Simulation summary

- amorphous indium zinc oxide with an atomic In:Zn ratio of 5:1, In atom (bonded to 6 O at 2.09 to 2.33 Å), sample 6, generated by quenching, no defect introduced: LAK on r2SCAN geometries (remark: such values missed their lab check, which had only other elements; a learned potential made the glass; the sign means little, as η is near 1) ¹¹⁵In C_Q 179 MHz
- amorphous 2:1:3 indium-gallium-zinc oxide, In atom (bonded to 5 O; 3.75 Å from the defect) at an O vacancy with one H 3.6 Å away (charge -1; as H on metal; the missing O was bonded to 1 In, 2 Ga and 1 Zn; the metals nearest to the vacant site are Ga at 1.3 Å, In at 1.7 Å, Zn at 2.7 Å, Ga at 3.1 Å and Zn at 3.3 Å): DFT (r2SCAN) (remark: such values missed their lab check, which had only other elements; a learned potential made the glass; metals trap two of the electrons, and in HSE06 such forms are almost never as stable as charge +1) ¹¹⁵In C_Q -168 MHz, electric field gradient asymmetry parameter 0.83
- amorphous indium gallium oxide with an atomic In:Ga ratio of 1:1, In atom (bonded to 6 O; 3.76 Å from the defect) at interstitial H (charge +1; as a hydroxyl; nearest metals Ga at 2.5 Å, In at 2.7 Å, In at 2.7 Å, Ga at 2.8 Å and In at 3.1 Å): LAK on r2SCAN geometries (remark: such values missed their lab check, which had only other elements; a learned potential made the glass) ¹¹⁵In C_Q 286 MHz
- amorphous In-Ga-Zn oxide (In:Ga:Zn = 5:1:6), In atom (with a share of the trapped electrons; neighbours O at 2.12, 2.24, 2.33 and 2.45 Å; nearest metal In at 2.99 Å; 2.13 Å from the defect) at an O vacancy holding one H (charge -1; as H on metal; the missing O was bonded to 4 In; nearest metals In at 1.5 Å, In at 2.1 Å, In at 2.2 Å, In at 2.5 Å and Zn at 3.7 Å): HSE06 on r2SCAN geometries (remark: such values missed their lab check, which had only other elements; a learned potential made the glass; it may ionize in a larger cell; metals trap two of the electrons, and in HSE06 such forms are almost never as stable as charge +1) ¹¹⁵In C_Q -360 MHz, electric field gradient asymmetry parameter 0.09